Formula  Symmetry  Functional  Atomic volume [Å³ per atom]
BiClSe  #186  r2SCAN+D3(BJ)  29.7